DFT results

Re3MoO12 in P4/mmm, neutral Mo-on-Re antisite (site 2 of 2), 32-atom cell
functional: DFT-r2SCAN
average outward relaxation of the first-neighbor shell around the defect: 0.017 angstrom
maximum change in position of a host atom: 0.017 angstrom

half-Heusler PtScSb in F$\bar{4}$3m, neutral vacant Sc site ($\mathrm{Va_{Sc}}$), 24-atom simulation cell
functional: DFT-PBE
average outward relaxation of the first-neighbor shell around the defect: 0.071 angstrom
maximum change in position of a host atom: 0.071 angstrom